Simulation summary

NiGaO3 (P-1); r2SCAN+U; crystal density: 6.21 g/cc; energy relative to competing phases: 113 meV/atom
Fe4NbTi5 (R-3m); revTPSS; crystal density: 6.89 g/cc; total density of states (TDOS) at E_F: 0.94 per eV per atom
Eu2HoTaO6 (P21/c); DFT-r2SCAN; crystal density: 8.96 g/cc; energy relative to competing phases: -21 meV/atom
Sc5S7 (P-1); DFT-r2SCAN; crystal density: 3.02 g/cc; energy relative to competing phases: 10 meV/atom; E_coh per atom: 5.60 eV per atom; total density of states (TDOS) at E_F: 0.26 per eV per atom
Mg16ZnAl12 (I-43m), no spin; DFT-r2SCAN; crystal density: 2.28 g/cc; E_coh per atom: 2.48 eV per atom; total density of states (TDOS) at E_F: 0.289 per eV per atom
Ga5O14Sc3Ta (P321); DFT-r2SCAN; crystal density: 5.64 g/cc; energy relative to competing phases: 198 meV/atom; E_coh per atom: 5.80 eV per atom; total density of states (TDOS) at E_F: 0.09 per eV per atom
Sc2SiTe (R-3m); DFT-r2SCAN; crystal density: 4.40 g/cc; energy relative to competing phases: 45 meV/atom; E_coh per atom: 4.81 eV per atom; total density of states (TDOS) at E_F: 0.15 per eV per atom
HfO2 (P42/nmc); r2SCAN+rVV10; crystal density: 10.61 g/cc; energy relative to competing phases: 41 meV/atom; E_coh per atom: 7.95 eV per atom; vs lab value: HfO2 (phase not stated): density 10.2 g/cm³, cohesive energy 7.815 eV per atom (heats of formation)